Computed values

formula; space group; method; result
TlAsTe2; P2_1; DFT (r2SCAN); "mass density 6.60 g cm⁻³; energy relative to the most stable decomposition products 25 meV per atom; cohesive energy 2.50 eV per atom"
Re2Ga3Ge3; Cmmm; DFT (r2SCAN); "mass density 9.09 g cm⁻³; cohesive energy 4.41 eV per atom; DOS at EF 0.326 per eV per atom"
PbThTe; I4/mmm; r²SCAN+rVV10; "mass density 10.34 g cm⁻³; energy relative to the most stable decomposition products -93 meV per atom; cohesive energy 5.03 eV per atom; DOS at EF 0.25 per eV per atom"
PtBe; P4/mmm; DFT-PBEsol; "mass density 15.10 g cm⁻³; DOS at EF 0.21 per eV per atom"